{"formula": "Hf2PdSi2", "sg": "C2/m", "xc": "r2SCAN+rVV10", "remark": "doubtful: it includes the strain energy of another functional's geometry", "formation energy [eV per atom]": -0.9}
{"formula": "KGeP", "sg": "R3m", "xc": "PET-OMat-S (machine-learned potential)", "formation energy [eV per atom]": -0.3}
{"formula": "IrCo5Al6", "sg": "Cmmm", "xc": "r2SCAN", "formation energy [eV per atom]": -0.6}
{"formula": "ordered Sc0.2Al0.4Ga0.4N", "sg": "Imm2", "xc": "PET-OMAD-S (machine-learned potential)", "formation energy [eV per atom]": -1.1}
{"formula": "In3Ga2BP6", "sg": "P3m1", "xc": "r2SCAN", "formation energy [eV per atom]": -0.2}
{"formula": "CO", "sg": "F-43m", "xc": "MACE-MPA-0 (machine-learned potential)", "remark": "doubtful: it includes the strain energy of another functional's geometry", "formation energy [eV per atom]": 2.1}
{"formula": "ordered WTe1.25S0.75", "sg": "Cm", "xc": "optB88-vdW", "remark": "doubtful: it includes the strain energy of another functional's geometry", "formation energy [eV per atom]": -0.4}
{"formula": "YAuO3", "sg": "R-3c", "xc": "PBEsol", "formation energy [eV per atom]": -1.6}